| Crystal | Space group | System | Functional | Result |
|---|---|---|---|---|
| Mg₄ScAg₅ | P4/mmm | - | TM | reflectivity R(λ = 589 nm) 65.27 %; 589 nm refractive index 1.891; absorption index k at 589 nm 3.663; 193 nm refractive index 0.805; absorption index k at 193 nm 1.486 |
| ordered Mg₀.₂₅Cd₀.₇₅ | Pmmn | constrained to the MgAg₃ lattice | r²SCAN | reflectivity R(λ = 589 nm) 72.98 %; absorption index k at 589 nm 5.792; 193 nm refractive index 0.210; absorption index k at 193 nm 1.841 |
| In₃GaAs₃Bi | Cm | - | r²SCAN | reflectivity R(λ = 589 nm) 38.48 %; 589 nm refractive index 3.599; absorption index k at 589 nm 1.500; 193 nm refractive index 1.030; absorption index k at 193 nm 2.284 |
| Co₂BiSbO₆ | R-3 | - | r²SCAN | reflectivity R(λ = 589 nm) 18.25 %; 589 nm refractive index 2.448; absorption index k at 589 nm 0.296; 193 nm refractive index 1.990; absorption index k at 193 nm 1.397 |